Simulation summary

Q: What does PBEsol give for C2Ru4SSe (No. 187)?
A: The lowest optical phonon at the zone centre (negative if imaginary) is 27.45 cm⁻¹.